crystal & symmetry & system & theory & result \\
\hline
NaLiSi2O5·2H2O & C2/c & - & r2SCAN & formation energy -2.09 eV/atom \\
SrGa2Se2S2 & Cccm & n-type carriers & r2SCAN + SOC & Seebeck coefficient at 600 K (doping 1e+18 per cm³) -494 μV/K; Seebeck coefficient at 600 K (doping 1e+19 per cm³) -300 μV/K; Seebeck coefficient at 600 K (doping 1e+20 per cm³) -145 μV/K; Seebeck coefficient at 600 K (doping 1e+21 per cm³) -59 μV/K \\